Simulation summary

At the DFT-PBE level, the (001) facet of RuPtGeSi (No. 4) (4.9 Å thick) shows a WF of 4.4 eV.